With DFT (PBEsol), we obtain for the H-doped Σ5 (310)[001] symmetric tilt grain boundary in bcc Mo (1.27 solute atoms per nm²) (remark: the same calculation in r2SCAN missed its lab check) a segregation energy from its most stable site in bulk Mo (negative if bound) (most stable site) of -0.85 eV.